Formula & System & Method & Remark & ¹⁷O C_Q [MHz] & Quadrupolar asymmetry \\
\hline
amorphous InGaZnO4 & O atom (bonded to 3 In and 1 Ga; 3.44 Å from the defect) at an O vacancy holding one H (charge +1; as H on metal; the missing O was bonded to 1 In, 1 Ga and 1 Zn; nearest metals Zn at 2.0 Å, Ga at 2.0 Å, In at 2.5 Å, Ga at 2.7 Å and Ga at 3.1 Å) & r2SCAN & such values missed their lab check; a learned potential made the glass; the sign means little, as η is near 1 & -2.30 & 0.92 \\